[HSE06 on r2SCAN geometries] Sn-doped GaN (P63mc, 6.25% of N sites substituted, 2.7×10²¹ cm⁻³), periodic array of neutral dopants, at the undoped r2SCAN lattice, no spin-orbit coupling (remark: not checked against measurements): theoretical mean energy of the second-lowest majority-spin impurity band in the gap above the valence band edge = 1.73 eV, theoretical lower edge of the second-lowest majority-spin in-gap impurity band relative to the valence band maximum = 1.53 eV, theoretical second-lowest majority-spin in-gap impurity band, top above E_VBM = 3.11 eV, occupation of the second-lowest majority-spin in-gap impurity band = 94 %, Sn-projected weight of the second-lowest majority-spin impurity band within the bandgap = 37 %, proportion of the second-lowest in-gap impurity band localised on the neighbours of Sn (majority spin) = 25 %